Calculated properties

| crystal | space group | case | method | remark | isotropic ⁸⁷Sr hyperfine coupling constant [MHz] | ⁸⁷Sr anisotropic hyperfine coupling b (A∥ = a + 2b) [MHz] |
|---|---|---|---|---|---|---|
| ordered Hf$_{0.5}$Zr$_{0.5}$O$_{2}$ | Pc | Sr–F defect pair ($\mathrm{Sr_{Hf}}$–$\mathrm{F_{O}}$), polar orthorhombic phase, Hf and Zr in alternate (001) planes, charge 0, spin 1/2, on the O site with 2 Hf and 1 Zr at a mean 2.11 Å, about C1 symmetry, nucleus: Sr with 1 F at 2.25 Å and 7 O at 2.31 to 3.13 Å, part of the defect, 4.67 Å from the atom with the most spin | PBEsol on HSE06 geometries | this charge is never the stable one; the defect's images may have set the spin's place; the isotropic part lacks core polarization | -2.64 | -2.85 |